According to DFT-PBEsol, Ge3 La1 Pt5 [Cmcm, No. 63] has a cell volume per atom of 18.1 Å^3/atom.
According to DFT-r2SCAN, H in an interstitial position in Ca2 In1 Sn1 [Amm2, No. 38] has a binding energy of a single interstitial H atom of 0.11 eV, a lattice volume expansion due to a single hydrogen interstitial of 0.6 Å³ and a total magnetic moment of the cell with one extra H atom relative to the pristine cell of 0.00 Bohr magnetons.
At the DFT-r2SCAN level, rock-salt BaO [Fm-3m, No. 225] shows a self-trapped hole level depth of 1.07 eV, a self-trapped hole (STH) binding energy of 0.15 eV and an O-site self-trapped hole (STH) level above the valence band edge of 1.07 eV.
According to r2SCAN+rVV10, K1 Te6 Zr2 [Immm, No. 71] has a mean surface energy of the equilibrium morphology of 0.36 J m-2, a Wulff area ratio A_{hkl}/A_total for the dominant form of 56 %, a flatness of the Wulff construction of 1.085, an elongation ratio of the Wulff shape of 2.06, a Wulff shape sphericity Ψ of 0.86 and an energy of formation for a particle 5 nanometres in size of -0.865 eV/atom.
At the RPBE level, the (121) surface of Zr2PtSi2 [Immm] (remark: on (121), next to Pt and Zr) shows a DFT-RPBE H2 dissociation barrier starting from the gas-phase molecule of 0.18 eV, a dissociation barrier of adsorbed H2 (RPBE) of 0.36 eV and a DFT-RPBE transition state energy for dissociative chemisorption of H2 of 0.18 eV.
According to r2SCAN+rVV10, the (001) Au1 Hg7 In32 Se24 surface [P1, No. 1] has a surface energy of 0.39 J m-2.
At the DFT-r2SCAN level, the (02-21) Mn1 Ta2 V3 surface [R-3m, No. 166] (no spin) shows a surface energy of 3.33 J m-2.
At the r2SCAN+U ΔSCF, scaled to measurement level, F3 Y1 [P-3c1, No. 165] shows a predicted lowest Ce³⁺ 4f → 5d excitation energy of 4.98 eV.
According to DFT-r2SCAN, Ge1 Ni2 Sc6 [Immm, No. 71] has a net spin moment of 0.00 Bohr magnetons per atom.
At the HSE06+D3 level, B31 Bi1 N32 [Imm2, No. 44] shows a formation enthalpy of -1.12 eV/atom.
According to DFT-r2SCAN, Cd4 Mg1 O5 [P3m1, No. 156] has a net spin moment of 0.00 Bohr magnetons per atom.
According to DFT-r2SCAN, the (210) Cd1 Eu3 O1 surface [Pm-3m, No. 221] has a surface energy of 0.74 J m-2.
At the r2SCANh level, Ca16 Ge16 N31 P1 [C2, No. 5] shows a calculated bandgap of 3.93 eV.
According to the study of a defect (r2SCAN+rVV10, against HSE06's band edges), a Rh atom occupying a Sn lattice site in 4H-SnS2 has an energy of formation of the defect with the Fermi energy at the gap centre, in the growth limit that favours it of 0.38 eV.
At the DFT-r2SCAN level, Al1 Pt8 [I4/mmm, No. 139] shows a formation enthalpy of -0.34 eV/atom.
According to DFT-HSE06, F1 N1 Zr1 [P21/c, No. 14] has a calculated minimum direct energy gap of 3.76 eV and a calculated Eg^SOC of 3.29 eV.